RPBE//rev-vdW-DF2 run on Ta((CH3)3CN)(HN(CH3)2)(N(CH3)2)(NH2) adsorbed on N-terminated ε-TaN(10-11) (remark: the same calculation in rev-vdW-DF2 missed its lab check) finished: E_f (vs. Ta(s), CH₄(g), NH₃(g), H₂(g)) = 5.90 eV
optB88-vdW//rev-vdW-DF2 run on OH_ad on the Si termination of tetragonal MoSi₂(112) already bearing O adatoms at an areal density of 12.1 nm⁻², 1.24 nm² cell (remark: the same calculation in rev-vdW-DF2 missed its lab check on clean surfaces; the surface itself rearranges; the layer rearranges into a higher form than its reference, and a lower one may exist; the layer has a lower arrangement that the search missed; may include a further rebuilding of the surface) finished: reaction energy of formation from gaseous H₂O and gaseous H₂ = -1.89 eV, change in adsorption energy relative to the clean surface (positive = weaker binding) = -0.49 eV
rev-vdW-DF2 run on AlCl3F adsorbed on Al-terminated Al3Ti(110) (remark: this method missed its lab check; some starts fell apart, so it may be short-lived) finished: E_f (vs. Al(s), HCl(g), HF(g), H₂(g)) = -6.55 eV
r²SCAN+rVV10//rev-vdW-DF2 run on CH₃N(C)CH₂CN(CH₂)CH₃/Ni(111) (remark: the same calculation in rev-vdW-DF2 missed its lab check) finished: ΔE_form with CH₄, NH₃ and H₂ gases as the energy reference = 7.26 eV
optB88-vdW//rev-vdW-DF2 run on Ti(HCl)(NH2)CpCl2 adsorbed on N/Ti-terminated TiN(100) (remark: the same calculation in rev-vdW-DF2 missed its lab check; some starts fell apart, so it may be short-lived) finished: ΔE_form, energy zero set by solid Ti and CH₄, HCl, NH₃ and H₂ gases = -1.03 eV
RPBE//rev-vdW-DF2 run on SiH₃(ads) on the mixed Si–Ti termination of C54-TiSi₂(131) (unit cell edges a < b < c) (remark: the same calculation in rev-vdW-DF2 missed its lab check) finished: reaction energy of formation from gaseous SiH₄ and gaseous H₂ = -0.91 eV
RPBE//rev-vdW-DF2 run on surface-bound Mo(c-CCHCHCHCH) on Mo (321) (remark: the same calculation in rev-vdW-DF2 missed its lab check) finished: formation energy w.r.t. Mo(s) + CH₄(g) + H₂(g) = 5.96 eV
DD-PBE0 run on interstitial O in amorphous In-Ga-Zn oxide (In:Ga:Zn = 1:4:1), at a site where it rests at charge 0 as a peroxide ion, with O bonded to In at 2.17 Å, In at 2.23 Å, and O bonded to Ga at 1.93 Å, Ga at 2.02 Å, Fermi level at the conduction band minimum, against ½O2 (remark: a learned potential made the glass; not checked against measurements, and a related check on crystals missed; a single hole may be bound too weakly; one site in one model) finished: formation energy in charge state -1 = -0.33 eV
rev-vdW-DF2 run on SiHI adsorbed on the NiSi (010) facet terminated by nickel and silicon (b axis shortest, c axis longest) (remark: this method missed its lab check) finished: ΔE_form with SiH₄, HI and H₂ gases as the energy reference = -2.08 eV
HISS run on (O₂)_i in amorphous In–Ga–Zn–O (In:Ga:Zn = 2:1:1), at a site beside a void where it rests at charge 0 as a triplet O2 molecule, with O bonded to In at 2.61 Å, and O bonded to Zn at 2.30 Å, Fermi level at the conduction band minimum, against O2 gas (remark: a learned potential made the glass; not checked against measurements, and a related check on crystals missed; without dispersion; one site in one model; includes a lasting rearrangement of the glass) finished: formation energy in charge state -1 = 0.09 eV, formation energy in charge state -2 = -0.94 eV
rev-vdW-DF2 run on CCHCH(O)CCC/Ru(101̄1) (remark: this method missed its lab check) finished: ΔE_form with CH₄, H₂O and H₂ gases as the energy reference = 6.51 eV
RPBE//rev-vdW-DF2 run on SiHBr adsorbate on NbSi₂(101̄2), Si-terminated (remark: the same calculation in rev-vdW-DF2 missed its lab check) finished: ΔE_form with SiH₄, HBr and H₂ gases as the energy reference = -1.08 eV
optB88-vdW//rev-vdW-DF2 run on Al(Me-amd) adsorbed on Al-terminated RuAl(100), Me-amd: N,N'-dimethylacetamidinate (remark: the same calculation in rev-vdW-DF2 missed its lab check) finished: E_f (vs. Al(s), CH₄(g), NH₃(g), H₂(g)) = 2.65 eV
DD-PBE0 run on Cl at an interstitial site in amorphous In-Ga oxide (In:Ga = 2:1 at. ratio), at a site where it rests at charge -1 as a chloride ion, with Cl bonded to Ga at 2.57 Å, In at 2.77 Å, In at 2.95 Å, Fermi level at the conduction band minimum, against ½Cl2 (remark: a learned potential made the glass; not checked against measurements; one site in one model; includes a lasting rearrangement of the glass) finished: formation energy in charge state -1 = -0.92 eV
HSE06 (relaxed in HSE06) run on O at an interstitial site in amorphous In-Zn oxide (In:Zn = 1:1 at. ratio), at a site where it rests at charge 0 as a peroxide ion, with O bonded to In at 2.16 Å, In at 2.16 Å, and O bonded to Zn at 2.01 Å, In at 2.23 Å, Fermi level at the conduction band minimum, against ½O2 (remark: a learned potential made the glass; not checked against measurements, and a related check on crystals missed; one site in one model) finished: formation energy in charge state 0 = 0.66 eV, formation energy in charge state -1 = 0.69 eV, formation energy in charge state -2 = -0.39 eV
optB88-vdW//rev-vdW-DF2 run on Mo(N(CH3)2) adsorbed on Si-terminated Mo5Si3(110) (remark: the same calculation in rev-vdW-DF2 missed its lab check) finished: E_f (vs. Mo(s), CH₄(g), NH₃(g), H₂(g)) = 1.71 eV
optB88-vdW//rev-vdW-DF2 run on CCHCHCCCO/Rh(211) (remark: the same calculation in rev-vdW-DF2 missed its lab check) finished: ΔE_form with CH₄, H₂O and H₂ gases as the energy reference = 6.89 eV
rev-vdW-DF2 run on CH₃CC adsorbate on Mo₃Si(110), Si-terminated (remark: this method missed its lab check) finished: reaction energy of formation from gaseous CH₄ and gaseous H₂ = 3.31 eV
HSE06 (relaxed in HSE06) run on F interstitial in low-density amorphous InGaZnO₄ (4.75 g/cm³), at a site where it rests at charge -1 as a fluoride ion, with F bonded to In at 2.09 Å, In at 2.26 Å, Fermi level at the conduction band minimum, against ½F2 (remark: a learned potential made the glass; not checked against measurements; one site in one model) finished: formation energy in charge state -1 = -3.61 eV
r²SCAN+rVV10//rev-vdW-DF2 run on CN on Al/Ni-terminated NiAl(110) (remark: the same calculation in rev-vdW-DF2 missed its lab check) finished: ΔE_form with CH₄, NH₃ and H₂ gases as the energy reference = 2.38 eV
optB86b-vdW on r²SCAN geometries run on hexagonal MoP (molybdenum phosphide) (No. 187), neutral phosphorus vacancy (remark: not checked against measurements) finished: formation energy relative to bulk P = 3.13 eV
r²SCAN+rVV10//rev-vdW-DF2 run on Sc(CH3NC(CH3)NCH2)Cp2 adsorbed on Al/Sc-terminated Al3Sc(111) (remark: the same calculation in rev-vdW-DF2 missed its lab check; some starts fell apart, so it may be short-lived) finished: E_f (vs. Sc(s), CH₄(g), NH₃(g), H₂(g)) = 13.30 eV
DD-PBE0 run on hydrogen interstitial defect in amorphous In-Ga-Zn oxide of metal composition In:Ga:Zn = 2:3:1, mean over sites, Fermi level at the conduction band minimum, against ½H2 (remark: a learned potential made the glass; not checked against measurements; some of its traps are shallow in r2SCAN, and may ionise in a larger cell) finished: formation energy in charge state -1 = 0.18 eV
rev-vdW-DF2 run on CCCHO adsorbed on Cu(111) (remark: this method missed its lab check) finished: ΔE_form with CH₄, H₂O and H₂ gases as the energy reference = 5.93 eV
r2SCAN run on interstitial H near the interface of Si3N4 on Si(001), 0.2 Å into the Si from interface 2, bonded to 1 N at charge +1, bonded to 1 Si at charge -1, Fermi level at the VBM of Si, against H2 molecules (remark: one site in one model; its depth differs with its charge; not checked against measurements) finished: defect formation energy in charge state +1 = -1.05 eV
HISS run on chlorine interstitial defect in amorphous In-Ga-Zn oxide of metal composition In:Ga:Zn = 4:2:3, at a site where it rests at charge -1 as a chloride ion, with Cl bonded to Zn at 2.39 Å, In at 2.78 Å, In at 2.82 Å, Fermi level at the conduction band minimum, against ½Cl2 (remark: a learned potential made the glass; not checked against measurements; one site in one model) finished: formation energy in charge state -1 = -1.83 eV
RPBE//rev-vdW-DF2 run on TaF₂ adsorbate on TaSi₂(101̄2), Si-terminated (remark: the same calculation in rev-vdW-DF2 missed its lab check) finished: formation energy w.r.t. Ta(s) + HF(g) + H₂(g) = -2.50 eV
rev-vdW-DF2 run on SiCl₃ on the Si-terminated PtSi(011) surface (axes b < a < c) (remark: this method missed its lab check) finished: ΔE_form with HCl, SiH₄ and H₂ gases as the energy reference = -3.49 eV
HSE06 run on an interstitial O2 molecule in amorphous In-Ga-Zn oxide (In:Ga:Zn = 1:1:4), at a site beside a void where it rests at charge 0 as a triplet O2 molecule, with O bonded to no metal, and O bonded to Zn at 2.30 Å, Fermi level at the conduction band minimum, against O2 gas (remark: a learned potential made the glass; not checked against measurements, and a related check on crystals missed; without dispersion; one site in one model) finished: formation energy in charge state -1 = 0.51 eV
r2SCAN run on (O₂)_i in amorphous In–Ga–Zn–O (In:Ga:Zn = 3:2:1), at a site beside a void where it rests at charge 0 as a triplet O2 molecule, with O bonded to no metal, and O bonded to no metal, Fermi level at the conduction band minimum, against O2 gas (remark: a learned potential made the glass; not checked against measurements, and a related check on crystals missed; without dispersion; one site in one model) finished: formation energy in charge state 0 = 0.12 eV, formation energy in charge state -1 = 0.42 eV
rev-vdW-DF2 run on AlHCl/W(110) (remark: this method missed its lab check) finished: formation energy from bulk Al and gaseous HCl = -3.00 eV
HSE06 run on an O vacancy near the interface of amorphous ZrO2 on amorphous Al2O3, 0.9 Å into the amorphous Al2O3 from interface 1, at a site bonded to 2 Al + 1 Zr, Fermi level at the VBM of amorphous ZrO2, against O2 molecules (remark: one site in one model; includes a wider rearrangement of the stack; not converged with the cell's size; a lower structure may be missing; not checked against measurements) finished: defect formation energy in charge state +2 = -2.02 eV